Simulation summary

Q: What does DFT-r2SCAN give for an O atom (bonded to 1 In, 1 Ga and 2 Zn; to 1 In, 1 Ga and 1 Zn without the defect; 3.70 Å from the defect) at an O vacancy holding one H (charge +1; as H on metal; the missing O was bonded to 1 In, 1 Ga and 1 Zn; nearest metals In at 1.9 Å, Ga at 2.3 Å, Zn at 2.4 Å, In at 2.8 Å and In at 3.4 Å) in InGaZnO4 in the amorphous state (remark: such values missed their lab check; a learned potential made the glass)?
A: The quadrupole coupling C_Q of ¹⁷O is 3.63 MHz and the field-gradient asymmetry η is 0.74.